DFT results

## Y4C2TeSe in P-6m2, hexagonal
r²SCAN results
reflectance (λ = 450 nm): 30 %
reflectance (λ = 550 nm): 35 %
reflectance (λ = 633 nm): 34 %
reflectance (λ = 650 nm): 34 %

## CaPt2Al9 in I41/amd, tetragonal
r²SCAN results
reflectance (λ = 450 nm): 63 %
reflectance (λ = 550 nm): 65 %
reflectance (λ = 633 nm): 67 %
reflectance (λ = 650 nm): 68 %

## Ca5Mg4Zn in P4/mmm
r²SCAN results
reflectance (λ = 450 nm): 57 %
reflectance (λ = 550 nm): 59 %
reflectance (λ = 633 nm): 59 %
reflectance (λ = 650 nm): 59 %

## LaPd4CuGa2 in R-3m
r²SCAN results
reflectance (λ = 450 nm): 47 %
reflectance (λ = 550 nm): 55 %
reflectance (λ = 633 nm): 64 %
reflectance (λ = 650 nm): 65 %

## CaCr2As2 in I4/mmm
r²SCAN results
reflectance (λ = 450 nm): 37 %
reflectance (λ = 550 nm): 33 %
reflectance (λ = 633 nm): 35 %
reflectance (λ = 650 nm): 36 %

## LaSc2Ag in P4mm, tetragonal
r²SCAN results
reflectance (λ = 450 nm): 54 %
reflectance (λ = 550 nm): 60 %
reflectance (λ = 633 nm): 62 %
reflectance (λ = 650 nm): 62 %

## ZrNiAuAl in P63mc, hexagonal
r²SCAN results
reflectance (λ = 450 nm): 52 %
reflectance (λ = 550 nm): 48 %
reflectance (λ = 633 nm): 44 %
reflectance (λ = 650 nm): 43 %

## CuAg7 in R-3m, rhombohedral
r²SCAN results
reflectance (λ = 450 nm): 77 %
reflectance (λ = 550 nm): 90 %
reflectance (λ = 633 nm): 95 %
reflectance (λ = 650 nm): 96 %

## MnRh3Zn4 in P4/mmm, tetragonal
r²SCAN results
reflectance (λ = 450 nm): 54 %
reflectance (λ = 550 nm): 54 %
reflectance (λ = 633 nm): 56 %
reflectance (λ = 650 nm): 56 %

## Ba2Pt in R-3m, rhombohedral
r2SCAN+rVV10 results
reflectance (λ = 450 nm): 19 %
reflectance (λ = 550 nm): 38 %
reflectance (λ = 633 nm): 40 %
reflectance (λ = 650 nm): 43 %

## IrZnIn in Pmmm, orthorhombic
r²SCAN results
reflectance (λ = 450 nm): 29 %
reflectance (λ = 550 nm): 40 %
reflectance (λ = 633 nm): 54 %
reflectance (λ = 650 nm): 56 %

## Ca2LaAu3 in Cmmm, orthorhombic
r²SCAN results
reflectance (λ = 450 nm): 21 %
reflectance (λ = 550 nm): 66 %
reflectance (λ = 633 nm): 66 %
reflectance (λ = 650 nm): 66 %

## Rb2YbNb2O7 in I4/mmm, tetragonal
r²SCAN results
reflectance (λ = 450 nm): 12 %
reflectance (λ = 550 nm): 11 %
reflectance (λ = 633 nm): 11 %
reflectance (λ = 650 nm): 11 %

## Yb2C3 in I-43d
r²SCAN results
reflectance (λ = 450 nm): 47 %
reflectance (λ = 550 nm): 49 %
reflectance (λ = 633 nm): 54 %
reflectance (λ = 650 nm): 53 %

## CaCu3Si2 in C2/m, monoclinic
r²SCAN results
reflectance (λ = 450 nm): 40 %
reflectance (λ = 550 nm): 48 %
reflectance (λ = 633 nm): 62 %
reflectance (λ = 650 nm): 63 %

## Hf3Cu4Si6 in I4/mmm, tetragonal
r²SCAN results
reflectance (λ = 450 nm): 48 %
reflectance (λ = 550 nm): 54 %
reflectance (λ = 633 nm): 57 %
reflectance (λ = 650 nm): 57 %

## Sc4Al3 in P6/mmm
r²SCAN results
reflectance (λ = 450 nm): 58 %
reflectance (λ = 550 nm): 59 %
reflectance (λ = 633 nm): 59 %
reflectance (λ = 650 nm): 59 %

## LaNi4As3 in P4/mmm, tetragonal
r²SCAN results
reflectance (λ = 450 nm): 40 %
reflectance (λ = 550 nm): 51 %
reflectance (λ = 633 nm): 51 %
reflectance (λ = 650 nm): 52 %

## Tb3Ni6Ga2 in Im-3m
r²SCAN results
reflectance (λ = 450 nm): 50 %
reflectance (λ = 550 nm): 66 %
reflectance (λ = 633 nm): 70 %
reflectance (λ = 650 nm): 71 %

## Y2MgAu4In in P4/mmm, tetragonal
r²SCAN results
reflectance (λ = 450 nm): 46 %
reflectance (λ = 550 nm): 66 %
reflectance (λ = 633 nm): 73 %
reflectance (λ = 650 nm): 73 %

## MgHfIr2 in P4/mmm, tetragonal
r²SCAN results
reflectance (λ = 450 nm): 45 %
reflectance (λ = 550 nm): 56 %
reflectance (λ = 633 nm): 62 %
reflectance (λ = 650 nm): 62 %

## Ta6RhPd in Pm-3
r²SCAN results
reflectance (λ = 450 nm): 68 %
reflectance (λ = 550 nm): 64 %
reflectance (λ = 633 nm): 64 %
reflectance (λ = 650 nm): 64 %

## Ho2Te5 in Cmcm, orthorhombic
r2SCAN+rVV10 results
reflectance (λ = 450 nm): 32 %
reflectance (λ = 550 nm): 32 %
reflectance (λ = 633 nm): 55 %
reflectance (λ = 650 nm): 57 %

## CrMnCoGa in F-43m, cubic
r²SCAN results
reflectance (λ = 450 nm): 45 %
reflectance (λ = 550 nm): 52 %
reflectance (λ = 633 nm): 46 %
reflectance (λ = 650 nm): 46 %